Task: estimate the DFT-LDA result for ScZrRu₂ (space group I4/mmm, no. 139).
Answer: DOS near E_F (about ±0.4 eV) 0.535 states/eV per atom

Task: estimate the DFT-LDA result for ordered YCoSi₀.₅Ge₀.₅ (space group Imma, no. 74).
Answer: DOS near E_F (about ±0.4 eV) 0.897 states/eV per atom